crystal; space group; case; method; remark; formation energy [eV]
Ag7Cu2; C2/m; neutral Ag monovacancy (site 3 of 4), 36-atom cell, Cu-rich; r²SCAN+SOC; doubtful: it includes the strain energy of another functional's geometry; 1.03
TaPt7; C2/m; neutral O interstitial, 32-atom cell, Ta-rich; HSE06; doubtful: it includes the strain energy of another functional's geometry; 1.64
Sc2Zn3Al; P63/mmc; neutral Zn monovacancy, 36-atom cell, from the pure elements; r²SCAN; -; 1.74
Ca3TaO6; R-3; neutral Ca-on-Ta antisite defect (site 2 of 2), 40-atom cell, from the pure elements; HSE06; doubtful: it includes the strain energy of another functional's geometry; 12.86
potassium tribromide; R-3m; neutral Br monovacancy (4-fold site), 32-atom cell, Br-rich; PET-OMat-S (machine-learned potential); -; 1.36
Fe2CoPt3Ni2; Pmmm; neutral Co-on-Pt antisite defect (next to 4 Fe, 4 Ni and 4 Pt), 32-atom cell, from the pure elements; r²SCAN; -; 0.52
YSc4InN6; P3m1; neutral In-on-Sc antisite defect (site 4 of 4), 36-atom cell, from the pure elements; HSE06; doubtful: it includes the strain energy of another functional's geometry; 4.79
zinc(II) oxide; R3m; neutral H interstitial, 32-atom cell, O-rich; MACE-MPA-0 (machine-learned potential); -; 0.84